According to GGA-PBEsol, cubic trinickel aluminide (Ni3Al) [Pm-3m, no. 221] (L12 structure, in tension along [111], other stresses relaxed) (remark: past the first instability in PBEsol) has a bond length d of the most stretched Ni–Ni pair at a tensile strain of 12.5% of 2.688 angstrom, a bond length d of the most stretched Ni–Ni pair at a tensile strain of 15% of 2.730 angstrom, a bond length d of the most stretched Ni–Ni pair at a tensile strain of 17.5% of 2.772 angstrom, a bond length d of the most stretched Ni–Ni pair at a tensile strain of 20% of 2.814 angstrom, a bond length d of the most stretched Ni–Ni pair at a tensile strain of 22.5% of 2.857 angstrom and a bond length d of the most stretched Ni–Ni pair at a tensile strain of 25% of 2.901 angstrom.